Calculated properties

HSE predicts that a Ge dangling bond backed by two Si and one Ge near the interface of SiO2 on relaxed Si0.5Ge0.5(001) (within Si0.5Ge0.5, 1.4 Å from interface no. 1) (remark: one site in one model; shallow levels aren't counted) has a thermodynamically stable charge state for E_F at the Si0.5Ge0.5 valence band maximum of 1 e and a stable charge state at the CBM of Si0.5Ge0.5 of -1 e.
TASK predicts that a vacant Si site near the interface between a pseudomorphic Si0.5Ge0.5 layer and its Si(001) substrate (at a depth of 4.9 Å in the Si0.5Ge0.5 from interface 1, with 2 Ge + 2 Si as nearest neighbors) (remark: one site in one model; shallow levels aren't counted) has a thermodynamically stable charge state for E_F at the Si0.5Ge0.5 valence band maximum of 0.00 e and a stable charge state at the CBM of Si0.5Ge0.5 of -2 e.
r²SCAN gives a Si dangling bond (backed by one Ge, one O and one Si) near the interface of HfO2/SiO2 on Si0.5Ge0.5(001) strained to Si (0.4 Å into the Si0.5Ge0.5 from interface 4, the lower (001) face of Si0.5Ge0.5 against SiO2) (remark: one site in one model; shallow levels aren't counted) a thermodynamically stable charge state for E_F at the Si0.5Ge0.5 valence band maximum of 0.00 e and a stable charge state at the CBM of Si0.5Ge0.5 of -1 e.